When CsKPdICl3 [Pm] is calculated with PBEsol (remark: doubtful), the static dielectric constant κ is 5.7.
We ran r2SCAN on tetragonal CuKC2 [P4/mmm] and found that its static dielectric constant κ is 6.2.